DFT results

a Pca2_1 Hf0.5Zr0.5O2 (001) slab in vacuum (3 cation layers) (polarization along the c axis, alternating Hf/Zr layers, OH⁻ added to the positive side and H⁺ to the negative side, 1 of each per 26 Å² surface cell) was studied in one-shot HSE06 on r2SCAN+rVV10 orbitals and geometries (remark: not checked against measurements; the bare film is only metastable), where its reaction energy relative to the bare film per pair of charges added to the surfaces, with uptake of H2O (negative if favorable) equals -3.140 eV.